Computed values

## La2InGa3Al4 (space group Amm2), -0.8% strain applied along the [001] axis
DFT (r2SCAN) results
lowest q = 0 optical phonon frequency ν_opt (minus sign if imaginary): 70.53 cm⁻¹